Compound	Method	Remark	Energy of the substitutional Cu above the most stable state of Cu there [eV]	Energy of the pair of substitutional Cu and a vacancy on Ru sites above the most stable state of Cu there [eV]
intragranular diffusion of Cu in bulk Ru	DFT (PBEsol)	the same calculation in r2SCAN missed its lab check	0.00	2.84